Ca8Nb7O19(AsO7)(O2)3 in P1 by DFT (r2SCAN) → D_calc 3.88 g/cm³, energy relative to the most stable decomposition products 88 meV/atom, E_coh 5.98 eV/atom
U2NiSb4 in P-4m2, no. 115 by r2SCAN+rVV10 → D_calc 9.84 g/cm³, energy relative to the most stable decomposition products -45 meV/atom, E_coh 4.59 eV/atom, density of states at the Fermi level 0.49 per eV per atom